Computed values

CrSn2 (space group I4/mmm) / r2SCAN / lowest Γ-point phonon frequency excluding acoustic modes (imaginary reported as negative) 136.3 cm-1
hexagonal YZnGa (space group No. 186), at 4 GPa / HSE12 / lowest Γ-point phonon frequency excluding acoustic modes (imaginary reported as negative) 123.5 cm-1
rhombohedral CaYB2O6 (space group No. 148) / MACE-MPA-0 (machine-learned potential) / lowest Γ-point phonon frequency excluding acoustic modes (imaginary reported as negative) 104.4 cm-1
orthorhombic TiMo6Ga (space group No. 38) / PBEsol / lowest Γ-point phonon frequency excluding acoustic modes (imaginary reported as negative) 119.4 cm-1 / e-ph coupling constant 0.731 / 300 K electron mean free path 3.489 nm
trigonal GaAl3N3As (space group No. 156), -1.6% biaxial strain in the (0001) plane / PET-OMAD-S (machine-learned potential) / lowest Γ-point phonon frequency excluding acoustic modes (imaginary reported as negative) 81.85 cm-1
tetragonal Cs2SnCl5Br (space group No. 107) / PET-OMat-S+D3(BJ) (machine-learned potential) / lowest Γ-point phonon frequency excluding acoustic modes (imaginary reported as negative) 42.80 cm-1
wolframite-type indium tantalate, -1% biaxial strain in the (001) plane / PBEsol / lowest Γ-point phonon frequency excluding acoustic modes (imaginary reported as negative) 106.0 cm-1
rhombohedral BaPbTe2 (space group No. 166) / r2SCAN / lowest Γ-point phonon frequency excluding acoustic modes (imaginary reported as negative) 39.43 cm-1 / average κL at 300 K 0.888 W/(m K) / basal-plane (⊥ c) lattice thermal conductivity at T = 300 K 0.868 W/(m K) / c-axis κ_lat at 300 K 0.928 W/(m K) / average lattice thermal conductivity of the isotopically pure crystal at 300 K 0.890 W/(m K)